Formula; Symmetry; Functional; Nearest-neighbour Pd–Se distance [Å]; Nearest-neighbour Rb–Se distance [Å]
orthorhombic Rb2Pd3Se4; Fmmm; r2SCAN+rVV10; 2.47; 3.58